DFT results

GGA-PBEsol predicts that hexagonal BaZnSi [P63/mmc, No. 194] (biaxially strained by -1.2% in the (10-10) plane) has a density of states within about 0.2 eV of the Fermi energy of 0.333 states/eV per atom, an E_strain of 2.454 meV/atom and a half-trace of the in-plane stress tensor (compression negative) of -1.240 GPa.

MS1 predicts that NiZnAs [P4/nmm] has a density of states within about 0.2 eV of the Fermi energy of 0.410 states/eV per atom.

LDA (VWN) gives orthorhombic CrRhTe [Cmcm, No. 63] (4 GPa) a density of states within about 0.2 eV of the Fermi energy of 0.509 states/eV per atom.

WC predicts that CaZn [Cmcm] (+3.6% shear strain between [100] and [010]) has a density of states within about 0.2 eV of the Fermi energy of 0.814 states/eV per atom.

GGA-PBEsol predicts that cubic Ni7Mg [Fm-3m, No. 225] (+1% biaxial strain parallel to (001), zero out-of-plane strain) has a density of states within about 0.2 eV of the Fermi energy of 1.288 states/eV per atom, a spin polarization P close to the Fermi level of -64.18 %, a largest atomic spin magnetic moment of 0.447 Bohr magnetons, a magnetocrystalline anisotropy energy (positive for an easy axis) of 0.002 meV/atom, a magneto-crystalline anisotropy energy (MAE) per volume (positive values favour an easy axis) of 0.030 MJ/m³ and a μ_orb of the most magnetic element of 0.034 Bohr magnetons.

vdW-DF-cx predicts that tetragonal SrAu4Bi4 [I4/m, No. 87] has a density of states within about 0.2 eV of the Fermi energy of 0.364 states/eV per atom.

MS1 predicts that monoclinic Y3Co2Pb3 [C2/m, No. 12] has a density of states within about 0.2 eV of the Fermi energy of 0.624 states/eV per atom.

r²SCAN+rVV10 gives tetragonal Mg2ZrCu [I4/mmm, No. 139] a density of states within about 0.2 eV of the Fermi energy of 0.450 states/eV per atom.

DFT-LDA gives orthorhombic MoPt [Pmma, No. 51] a density of states within about 0.2 eV of the Fermi energy of 0.752 states/eV per atom and an average Fermi velocity of 3.663 10⁵ m/s.

AM05+SOC predicts that trigonal Ir2Cu3Al3 [P3m1, No. 156] (biaxially strained by +1% in the (0001) plane) has a density of states within about 0.2 eV of the Fermi energy of 0.329 states/eV per atom.

GGA-PBEsol gives tetragonal ZrHfCu [P4/nmm, No. 129] a density of states within about 0.2 eV of the Fermi energy of 0.580 states/eV per atom.

WC gives Rh2GeAs [Pmc21] a density of states within about 0.2 eV of the Fermi energy of 0.197 states/eV per atom.

HSE predicts that cubic uranium trisilicide [Pm-3m, No. 221] has a density of states within about 0.2 eV of the Fermi energy of 0.497 states/eV per atom, an average Fermi velocity of 5.672 10⁵ m/s, a polycrystalline shear modulus in the Voigt-Reuss-Hill approximation of 91.91 GPa, a Hill Young's modulus E_H of 228.5 GPa, an elastic stiffness c11 of 252.2 GPa and an elastic stiffness c12 of 96.47 GPa.

HSEsol gives tetragonal Hg2CdTe3 [I4/mmm, No. 139] a density of states within about 0.2 eV of the Fermi energy of 0.381 states/eV per atom.

MS0 predicts that tetragonal Ru7Ir [I4/mmm, No. 139] has a density of states within about 0.2 eV of the Fermi energy of 0.941 states/eV per atom.

GGA-PBEsol gives Ti3Co2Au3 [P-62m] (at 8 GPa) a density of states within about 0.2 eV of the Fermi energy of 0.748 states/eV per atom.

HSE predicts that TiCo2IrSi5 [P3m1] (-1% biaxial strain in the (0001) plane) has a density of states within about 0.2 eV of the Fermi energy of 0.351 states/eV per atom.

HSE predicts that rhombohedral RuCu3Al3 [R3m, No. 160] has a density of states within about 0.2 eV of the Fermi energy of 0.361 states/eV per atom.

HSE predicts that SnSe [Pm-3m] has a density of states within about 0.2 eV of the Fermi energy of 0.368 states/eV per atom.

DFT-LDA predicts that Y2Cu2Se [P-6m2] (on the lattice of Y2Cu2Te) has a density of states within about 0.2 eV of the Fermi energy of 0.587 states/eV per atom.

mBEEF predicts that tetragonal Mg6InAl [P4/mmm, No. 123] has a density of states within about 0.2 eV of the Fermi energy of 0.374 states/eV per atom.

DFT-LDA gives orthorhombic bismuth [Pnma, No. 62] a density of states within about 0.2 eV of the Fermi energy of 0.450 states/eV per atom and an average Fermi velocity of 6.018 10⁵ m/s.

GGA-PBEsol predicts that Sr2Pd2Al [Fdd2] (+2% biaxial strain in the (001) plane) has a density of states within about 0.2 eV of the Fermi energy of 0.537 states/eV per atom, an E_strain of 5.389 meV/atom and a half-trace of the in-plane stress tensor (compression negative) of 1.915 GPa.

WC gives rhombohedral TcCuF6 [R-3, No. 148] (lattice parameters set to TcAgF6 values) (remark: doubtful: the average over energy may be far from the value at the Fermi level itself, and can even change the other way) a density of states within about 0.2 eV of the Fermi energy of 1.773 states/eV per atom.